Simulation summary

Task: estimate the r2SCAN result for LaY5Ag4 in P4/mmm.
Answer: mean atomic volume 26.2 Å^3/atom